DFT results

With SevenNet-0 (machine-learned potential), we obtain for Ag substituting for In (5-fold site) in Ba2Mg4In3Ga (space group C222) (1 in 9) a substitution energy of 0.18 eV.
Calculations on the point defect Hf_{Y} in YAlGe (space group #139) (1 of 10 replaced) with r²SCAN+SOC (remark: doubtful: it includes the strain energy of another functional's geometry) yield a substitution energy of 0.98 eV.
With DFT-r2SCAN, we obtain for Ba3Fe2AlO9 (space group #164) a density of states within about 0.4 eV of the Fermi level of 0.266 states/eV per atom, a spin polarisation near the Fermi level of 26.72 % and a largest spin moment on one atom of 3.076 μB.
Calculations on the (001) surface of V4GaS8 (space group F-43m) (14.3 Å film) with PET-OMat-S (machine-learned potential) yield a surface energy of 0.28 J/m².
Calculations on the point defect Ni_{Cr} in Zr2CrZn (space group #123) (1 of 8 replaced) with DFT-r2SCAN yield a lattice constant a of 3.281 Å, a lattice constant c of 6.805 Å and a change in volume per atom of 3.353 %.
Calculations on Ca3Pd2 (space group #127) with DFT-r2SCAN yield a lattice constant a of 7.787 Å and a lattice constant c of 4.158 Å.
With DFT-PBEsol, we obtain for the neutral point defect O_{i} in InAl5P2As4 (space group #6) (24-atom supercell, referenced to the pure elements) a defect formation energy of -2.09 eV.
Calculations on the point defect Al_{Ga} in Ga4GeSb2Te (space group #121) (1 of 16 replaced) with optB88-vdW (remark: doubtful: it includes the strain energy of another functional's geometry) yield a substitution energy of -0.26 eV.